First-principles data

NiFe3 (Pm-3n) / PBEsol / largest single-site spin moment (m_max): 2.549 Bohr magnetons
C8H12Cl4N4O2V2 (P-1), at 0.5 GPa / optB88-vdW+U / largest single-site spin moment (m_max): 1.017 Bohr magnetons